Simulation summary

Task: estimate the r2SCAN result for the (11-20) surface of ZrCuAl (P-6m2) (4.2 Å film).
Answer: density of states within about 0.4 eV of the Fermi level 1.059 states/eV per atom

Q: What does r2SCAN give for a neutral Ir vacancy in WMoRuIr (Pmmm) (32-atom cell)?
A: The density of states within about 0.4 eV of the Fermi level is 0.732 states/eV per atom.

Q: What does r²SCAN+SOC give for Na substituting for W in WGe2 (I4/mmm) (1 in 9)?
A: The density of states within about 0.4 eV of the Fermi level is 0.222 states/eV per atom.

Task: estimate the rev-vdW-DF2 result for a neutral Pt-on-Ag antisite defect in Cu₆AgPt (#123) (supercell of 32 atoms).
Answer: density of states within about 0.4 eV of the Fermi level 0.320 states/eV per atom

Task: estimate the OFR2 result for Co₉Fe (#187).
Answer: density of states within about 0.4 eV of the Fermi level 0.930 states/eV per atom, spin polarisation near the Fermi level -62.53 % and largest spin moment on one atom 2.516 μB

Q: What does LDA give for a neutral W-on-Ti antisite (14-fold site) in Ti2V5W5 (P3m1) (36-atom cell)?
A: The density of states within about 0.4 eV of the Fermi level is 1.135 states/eV per atom.

Task: estimate the HSE12s result for Pt substituting for Ir in Sr2IrCoSi2 (P-4m2) (1 in 4).
Answer: density of states within about 0.4 eV of the Fermi level 0.385 states/eV per atom

Q: What does HSE06 give for MgNi2AsO6 (R3) (remark: doubtful: the cell's symmetry or starting geometry may have kept it from a lower structure)?
A: The density of states within about 0.4 eV of the Fermi level is 0.176 states/eV per atom, the spin polarisation near the Fermi level is 100 % and the largest spin moment on one atom is 1.628 μB.

Q: What does LDA give for AgPd₂Ca₃ (#123)?
A: The density of states within about 0.4 eV of the Fermi level is 0.404 states/eV per atom.

Task: estimate the PBEsol result for a Zn dopant on an Al site (next to 9 Al and 3 Cu) in Al₃Cu₂Ag₃ (#160) (1/12 substitution).
Answer: density of states within about 0.4 eV of the Fermi level 0.281 states/eV per atom

Task: estimate the PBEsol result for NiPdCo (#156).
Answer: density of states within about 0.4 eV of the Fermi level 1.195 states/eV per atom, spin polarisation near the Fermi level -60.32 %, shear modulus (Hill average) 82.58 GPa, Young's modulus (Hill average) 220.0 GPa, elastic constant C11 353.3 GPa and elastic constant C12 165.4 GPa

Task: estimate the r²SCAN+SOC result for a Sn dopant on an Al site (14-fold site) in Al₈Cu₄Ca (#12) (1/16 substitution).
Answer: density of states within about 0.4 eV of the Fermi level 0.235 states/eV per atom